formula; space group; theory; result
hexagonal LaHAt₂; P6₃/mmc; r²SCAN+rVV10; "electron density-of-states effective mass 3.2 m₀; electron effective density of states (Nc) at 300 K 1.4e+20 per cm³; E_CB2 − E_CB1 0.00 eV; m_h* 1.4 m₀; m_h* (DOS) 2.9 m₀; valence-band effective DOS at 300 K 1.2e+20 per cm³"
monoclinic Sr₅Ge₂N₆; C2/c; r²SCAN; "electron density-of-states effective mass 0.30 m₀; electron effective density of states (Nc) at 300 K 4.2e+18 per cm³; E_CB2 − E_CB1 0.91 eV; m_h* 1.9 m₀; m_h* (DOS) 2.8 m₀; valence-band effective DOS at 300 K 1.2e+20 per cm³"
K-phase YSiO₂N; C2/c; r²SCAN; "electron density-of-states effective mass 0.54 m₀; electron effective density of states (Nc) at 300 K 1e+19 per cm³; E_CB2 − E_CB1 0.19 eV; m_h* 7.2 m₀; m_h* (DOS) 6.7 m₀; valence-band effective DOS at 300 K 4.4e+20 per cm³"
rhombohedral BaCaPCl; R3m; r²SCAN+rVV10; "electron density-of-states effective mass 1.2 m₀; electron effective density of states (Nc) at 300 K 3.3e+19 per cm³; E_CB2 − E_CB1 2.16 eV; m_h* 3.6 m₀; m_h* (DOS) 6.3 m₀; valence-band effective DOS at 300 K 3.9e+20 per cm³"
B4 MgO; -; r²SCAN; "electron density-of-states effective mass 0.37 m₀; electron effective density of states (Nc) at 300 K 5.6e+18 per cm³; E_CB2 − E_CB1 5.00 eV; m_h* 1.7 m₀; m_h* (DOS) 2.8 m₀; valence-band effective DOS at 300 K 1.2e+20 per cm³"
triclinic C₆H₁₆B₁₀; P1̄; r²SCAN+rVV10; "electron density-of-states effective mass 2.5 m₀; electron effective density of states (Nc) at 300 K 1e+20 per cm³; E_CB2 − E_CB1 0.13 eV; m_h* 19 m₀; m_h* (DOS) 11 m₀; valence-band effective DOS at 300 K 9.4e+20 per cm³"
rhombohedral Na₂TlAgF₆; R3; r²SCAN; "electron density-of-states effective mass 0.62 m₀; electron effective density of states (Nc) at 300 K 1.2e+19 per cm³; E_CB2 − E_CB1 4.14 eV; m_h* 15 m₀; m_h* (DOS) 29 m₀; valence-band effective DOS at 300 K 3.9e+21 per cm³"
triclinic C₁₄H₁₅NO₂S; P1̄; r²SCAN+rVV10; "electron density-of-states effective mass 6.0 m₀; electron effective density of states (Nc) at 300 K 3.7e+20 per cm³; E_CB2 − E_CB1 0.09 eV; m_h* 11 m₀; m_h* (DOS) 12 m₀; valence-band effective DOS at 300 K 1e+21 per cm³"
rhombohedral LiSc₃Pu₃S₈; R3̄m; r²SCAN; "electron density-of-states effective mass 4.7 m₀; electron effective density of states (Nc) at 300 K 2.5e+20 per cm³; gap to the next-higher conduction band in the same spin channel 0.00 eV; m_h* 18 m₀; m_h* (DOS) 21 m₀; valence-band effective DOS at 300 K 2.5e+21 per cm³"
tetragonal ordered CuIn₀.₅Al₀.₅Te₂; I4̄2m; r²SCAN+rVV10; "electron density-of-states effective mass 0.36 m₀; electron effective density of states (Nc) at 300 K 5.4e+18 per cm³; E_CB2 − E_CB1 0.94 eV; m_h* 0.50 m₀; m_h* (DOS) 1.3 m₀; valence-band effective DOS at 300 K 3.6e+19 per cm³"
monoclinic La(OH)S; P2₁/m; r²SCAN; "electron density-of-states effective mass 2.7 m₀; electron effective density of states (Nc) at 300 K 1.1e+20 per cm³; E_CB2 − E_CB1 0.24 eV; m_h* 0.68 m₀; m_h* (DOS) 3.0 m₀; valence-band effective DOS at 300 K 1.3e+20 per cm³"
trigonal MgZnPbAs₂; P3m1; r²SCAN; "electron density-of-states effective mass 0.38 m₀; electron effective density of states (Nc) at 300 K 5.9e+18 per cm³; E_CB2 − E_CB1 0.71 eV; m_h* 0.19 m₀; m_h* (DOS) 0.18 m₀; valence-band effective DOS at 300 K 1.9e+18 per cm³"
monoclinic RbCdNpTe₃; P2₁/m; r²SCAN+rVV10; "electron density-of-states effective mass 0.60 m₀; electron effective density of states (Nc) at 300 K 1.2e+19 per cm³; gap to the next-higher conduction band in the same spin channel 0.14 eV; exchange splitting between the conduction band minima of the two spin channels 0.26 eV; m_h* 0.80 m₀; m_h* (DOS) 2.6 m₀"
orthorhombic Y₃CoO₆; Cmc2₁; r²SCAN+U; "electron density-of-states effective mass 24 m₀; electron effective density of states (Nc) at 300 K 2.9e+21 per cm³; gap to the next-higher conduction band in the same spin channel 0.00 eV; exchange splitting between the conduction band minima of the two spin channels 2.72 eV; m_h* 3.6 m₀; m_h* (DOS) 2.7 m₀"
Sm3Au3Sb4; I-43d; r²SCAN+rVV10; "electron density-of-states effective mass 0.44 m₀; electron effective density of states (Nc) at 300 K 7.3e+18 per cm³; E_CB2 − E_CB1 0.00 eV; m_h* 1.3 m₀; m_h* (DOS) 7.3 m₀; valence-band effective DOS at 300 K 5e+20 per cm³"
KDyMo2O8; Pbcn; r²SCAN; "electron density-of-states effective mass 3.7 m₀; electron effective density of states (Nc) at 300 K 1.8e+20 per cm³; E_CB2 − E_CB1 0.00 eV; m_h* 3.8 m₀; m_h* (DOS) 7.1 m₀; valence-band effective DOS at 300 K 4.7e+20 per cm³"
triclinic Mg₅I₂O₁₂; P1; r²SCAN; "electron density-of-states effective mass 0.57 m₀; electron effective density of states (Nc) at 300 K 1.1e+19 per cm³; E_CB2 − E_CB1 0.82 eV; m_h* 25 m₀; m_h* (DOS) 23 m₀; valence-band effective DOS at 300 K 2.7e+21 per cm³"
Cs2USBr5; I4mm; r²SCAN+U; "electron density-of-states effective mass 10 m₀; electron effective density of states (Nc) at 300 K 8.4e+20 per cm³; gap to the next-higher conduction band in the same spin channel 0.00 eV; m_h* 4.0 m₀; m_h* (DOS) 6.6 m₀; valence-band effective DOS at 300 K 4.3e+20 per cm³"
cubic Ba₂FeTiO₆; Fm3̄m; r²SCAN+U; "electron density-of-states effective mass 4.1 m₀; electron effective density of states (Nc) at 300 K 2.1e+20 per cm³; gap to the next-higher conduction band in the same spin channel 0.00 eV; exchange splitting between the conduction band minima of the two spin channels 0.96 eV; m_h* 2.3 m₀; m_h* (DOS) 3.6 m₀"
trigonal Mn₂SnCl₆; P3̄1m; r²SCAN+U+rVV10; "electron density-of-states effective mass 5.1 m₀; electron effective density of states (Nc) at 300 K 2.9e+20 per cm³; gap to the next-higher conduction band in the same spin channel 0.00 eV; m_h* 1.4 m₀; m_h* (DOS) 2.1 m₀; valence-band effective DOS at 300 K 7.9e+19 per cm³"
triclinic C₁₁H₁₆N₄O; P1̄; r²SCAN+rVV10; "electron density-of-states effective mass 3.5 m₀; electron effective density of states (Nc) at 300 K 1.6e+20 per cm³; E_CB2 − E_CB1 0.02 eV; m_h* 4.1 m₀; m_h* (DOS) 6.8 m₀; valence-band effective DOS at 300 K 4.4e+20 per cm³"
orthorhombic Ba₄InSbO₈; Cmmm; r²SCAN; "electron density-of-states effective mass 0.42 m₀; electron effective density of states (Nc) at 300 K 6.8e+18 per cm³; E_CB2 − E_CB1 1.11 eV; m_h* 2.7 m₀; m_h* (DOS) 6.3 m₀; valence-band effective DOS at 300 K 4e+20 per cm³"
tetragonal Fr₂NpO₄; I4/mmm; r²SCAN; "electron density-of-states effective mass 6.7 m₀; electron effective density of states (Nc) at 300 K 4.3e+20 per cm³; gap to the next-higher conduction band in the same spin channel 0.00 eV; m_h* (DOS) 39 m₀; valence-band effective DOS at 300 K 6e+21 per cm³; energy separation to the next valence band of the same spin 0.29 eV"
orthorhombic SrCa₂WN₄; Pbca; r²SCAN; "electron density-of-states effective mass 2.3 m₀; electron effective density of states (Nc) at 300 K 8.5e+19 per cm³; E_CB2 − E_CB1 0.00 eV; m_h* 6.4 m₀; m_h* (DOS) 11 m₀; valence-band effective DOS at 300 K 8.6e+20 per cm³"
rhombohedral Rb₄La₃CeO₈; R3̄m; r²SCAN+U; "electron density-of-states effective mass 1.1 m₀; electron effective density of states (Nc) at 300 K 2.7e+19 per cm³; gap to the next-higher conduction band in the same spin channel 0.00 eV; exchange splitting between the conduction band minima of the two spin channels 0.02 eV; m_h* (DOS) 14 m₀; valence-band effective DOS at 300 K 1.3e+21 per cm³"
monoclinic Bi₁₄O₂₀(SO₄); Cm; r²SCAN; "electron density-of-states effective mass 1.0 m₀; electron effective density of states (Nc) at 300 K 2.7e+19 per cm³; E_CB2 − E_CB1 0.22 eV; m_h* 12 m₀; m_h* (DOS) 8.3 m₀; valence-band effective DOS at 300 K 6e+20 per cm³"
monoclinic Cu₂MnSnSe₂S₂; C2; r²SCAN; "electron density-of-states effective mass 0.15 m₀; electron effective density of states (Nc) at 300 K 1.5e+18 per cm³; gap to the next-higher conduction band in the same spin channel 1.16 eV; m_h* 1.1 m₀; m_h* (DOS) 1.7 m₀; valence-band effective DOS at 300 K 5.5e+19 per cm³"
Cs4AgAuSb2; C2/m; r²SCAN+rVV10; "electron density-of-states effective mass 0.74 m₀; electron effective density of states (Nc) at 300 K 1.6e+19 per cm³; E_CB2 − E_CB1 0.79 eV; m_h* 2.1 m₀; m_h* (DOS) 2.2 m₀; valence-band effective DOS at 300 K 8.5e+19 per cm³"
rhombohedral K₃CeAc₃O₈; R3̄m; r²SCAN; "electron density-of-states effective mass 35 m₀; electron effective density of states (Nc) at 300 K 5.1e+21 per cm³; E_CB2 − E_CB1 0.23 eV; m_h* 2.3 m₀; m_h* (DOS) 4.9 m₀; valence-band effective DOS at 300 K 2.7e+20 per cm³"
orthorhombic Na₃BaAs₂; Immm; r²SCAN+rVV10; "electron density-of-states effective mass 1.0 m₀; electron effective density of states (Nc) at 300 K 2.5e+19 per cm³; E_CB2 − E_CB1 0.40 eV; m_h* 0.84 m₀; m_h* (DOS) 2.0 m₀; valence-band effective DOS at 300 K 7.3e+19 per cm³"
triclinic V₄O₃F₉; P1; r²SCAN+U; "electron density-of-states effective mass 5.6 m₀; electron effective density of states (Nc) at 300 K 3.3e+20 per cm³; gap to the next-higher conduction band in the same spin channel 0.33 eV; exchange splitting between the conduction band minima of the two spin channels 0.43 eV; m_h* 7.3 m₀; m_h* (DOS) 6.8 m₀"
monoclinic RaY₂F₈; C2/m; r²SCAN; "electron density-of-states effective mass 0.86 m₀; electron effective density of states (Nc) at 300 K 2e+19 per cm³; E_CB2 − E_CB1 0.47 eV; m_h* 18 m₀; m_h* (DOS) 12 m₀; valence-band effective DOS at 300 K 1.1e+21 per cm³"